Simulation summary

According to r²SCAN, Ni2Al5 (space group P6_3/mmc) has a mean Bader charge on nickel atoms of -3.69 e and a mean Bader charge on aluminum atoms of 1.48 e. According to HSE, Ca2MgAsN (space group P4/mmm) has a calculated E_g (direct) of 0.06 eV and a calculated band gap including spin-orbit coupling of 0.00 eV. At the r²SCAN level, Sc4V2In3N3 (space group C2/c) shows a n(In 5p) per atom summed over filled states of 2.3, a mean energy of the filled indium 5p states measured from the Fermi level of -2.71 eV, a n(N 2p) per atom summed over filled states of 4.2 and a mean energy of the filled nitrogen 2p states measured from the Fermi level of -4.64 eV. At the r²SCAN level, ordered In0.75Ga0.25 (space group Cmcm) shows a free-carrier plasma frequency of 8.52 eV, an rms Fermi velocity ⟨v_F²⟩^(1/2) of 12.5 ×10⁵ m/s, a bulk resistivity × electron mean free path of 8.99 ×10⁻¹⁶ Ω m², an ω_p,min of 8.35 eV, a maximum Drude plasma frequency of 8.60 eV and a resistivity–mean free path product along the best axis of 8.74 ×10⁻¹⁶ Ω m². According to r2SCAN + SOC, BaCa2Bi2 (space group P-3m1) has an energy separation of the spin-split valence bands of 0.00 meV, a coefficient α of the SOC-induced valence-band spin splitting of 0.00 eV Å, a conduction-electron spin splitting of 0.00 meV and a conduction-band spin-splitting coefficient α of 0.00 eV Å. At the r²SCAN level, Sc2In2S (space group R-3m) shows a reflectance at 450 nm of 44 %, a reflectance at 550 nm of 54 %, a reflectance at 633 nm of 58 % and a reflectance at 650 nm of 59 %. According to r2SCAN+U, Sr3Co3O8 (space group Cm) has a nearest-neighbour Co–O distance of 1.76 Å and a nearest-neighbour Sr–O distance of 2.55 Å. According to r²SCAN, the Mössbauer signal from 119Sn nuclei in La5Co2Sn (space group I4/mcm) has a Sn isomer shift relative to CaSnO3 or SnO2 of 1.84 mm/s, a Sn quadrupole splitting of 0.35 mm/s, a V_zz(Sn) of -4.25 ×10²¹ V/m² and an electric field gradient asymmetry η at the tin nucleus of 0.00.